Calculated properties

EuO6SrTi2 (space group I-42m, #121), at 6 gigapascals by hybrid DFT (HSE06) → largest spin moment on one atom 6.612 μB
Cr3S8Ta (space group R-3m, #166), uud spin arrangement by hybrid DFT (HSE06) → largest spin moment on one atom 2.824 μB
AlNa2NiO4 (space group P2/m, #10), at 2 gigapascals by DFT (r2SCAN) (remark: not the ground state) → largest spin moment on one atom 0.896 μB
CoFeNd2O6 (space group P4/mmm, #123), at 5 gigapascals by DFT (PBEsol) → largest spin moment on one atom 2.932 μB